Simulation summary

LiRbSe (P4/nmm)
functional: r2SCAN+rVV10 and r2SCAN
average longitudinal optical (LO) phonon energy: 26 meV

UO2(O2)·4H2O (C2/c)
functional: r2SCAN+rVV10 and r2SCAN
average longitudinal optical (LO) phonon energy: 69 meV

InAuS2 (Ibam)
functional: r2SCAN+rVV10 and r2SCAN
average longitudinal optical (LO) phonon energy: 28 meV

ZnSr2As2 (Cmc21)
functional: r2SCAN+rVV10 and r2SCAN
average longitudinal optical (LO) phonon energy: 23 meV

PdNa2Se2 (Cmc21)
functional: DFT-r2SCAN
average longitudinal optical (LO) phonon energy: 21 meV

inverse spinel magnesium gallate (P4122)
functional: DFT-r2SCAN
average longitudinal optical (LO) phonon energy: 83 meV

BiAuNa2 (Cmcm)
functional: r2SCAN+rVV10 and r2SCAN
average longitudinal optical (LO) phonon energy: 15 meV

Cu2BaTe2 (Pnma)
functional: r2SCAN+rVV10 and r2SCAN
average longitudinal optical (LO) phonon energy: 16 meV